First-principles data

manganese iron silicide MnFe2Si3 [Cmmm]
functional: GGA-PBEsol
formation energy: -0.39 eV per atom

Ag3Sn2 [C2/m]
functional: GGA-PBEsol
formation energy: 0.06 eV per atom

MgHfNi4 intermetallic [F-43m]
functional: RPA@r2SCAN
formation energy: -0.37 eV per atom

lanthanum scandium aluminum nitride LaSc6AlN8 [C2/m]
functional: r²SCAN
formation energy: -1.87 eV per atom

tantalum niobium molybdenum carbide TaNb4MoC3 [Cm]
functional: GGA-PBEsol
formation energy: -0.52 eV per atom

CaMgTi4O8 [Amm2]
functional: r2SCAN+D3(BJ)
formation energy: -3.20 eV per atom

cesium potassium mercury antimonide Cs2K2HgSb2 [R-3m]
functional: PET-MAD-S 1.6 (machine-learned potential)
formation energy: -0.58 eV per atom

SnCN2 [R-3m]
functional: GGA-PBEsol
formation energy: 0.19 eV per atom

lithium bismuthide (Li3Bi) [P6_3/mmc]
functional: GGA-PBEsol
formation energy: -0.55 eV per atom
lab value: Li3Bi (Fm-3m): formation enthalpy -232.3 kJ/mol

CsAlCl2Br2 [R3m]
functional: MACE-MPA-0 (machine-learned potential)
formation energy: -1.30 eV per atom

calcium manganese carbide CaMn2C2 [Fddd], ferromagnetically ordered
functional: GGA-PBEsol
formation energy: -0.17 eV per atom

Mg3Zn4STe6 [R3m]
functional: MACE-MPA-0 (machine-learned potential)
formation energy: -0.71 eV per atom

Nb2C [Pnnm]
functional: r2SCAN-L
remark: doubtful: it includes the strain energy of another functional's geometry
formation energy: -0.58 eV per atom
lab value: Nb2C (β): formation enthalpy -195 kJ/mol (298.15 K)

sodium tin lead bromide Na4SnPb3Br12 [I4/m]
functional: GGA-PBEsol
formation energy: -1.15 eV per atom

iron aluminum boride FeAl2B2 [P4/mbm]
functional: RPA@PBEsol
remark: doubtful: it includes the strain energy of another functional's geometry
formation energy: -0.17 eV per atom

ZrPt2S2Se4 [Cm]
functional: PET-OMat-S+D3(BJ) (machine-learned potential)
formation energy: -0.73 eV per atom